Compound & System & Functional & Remark & Mean length of the stretching bonds [Å] & Cartesian force constant between the bond's two atoms (along the bond) [eV/Å²] \\
\hline
α-cristobalite SiO$_2$(101) with OSi(CH3)3 and OH surface densities of 2.4 and 2.4 nm⁻², respectively & band of the symmetric C-H stretch of CH3 bonded to Si (12 modes per cell), 1.6 nm² cell & r2SCAN+rVV10 & one of several forms of this termination & 1.094 & 30.1 \\